[LDA] La2Ru4SiGe3N2 in #38 (remark: doubtful: it includes the strain energy of another functional's geometry): mixing energy relative to LaRu2Si2N and LaRu2Ge2N in the I4/mmm structure = 1.346 meV per atom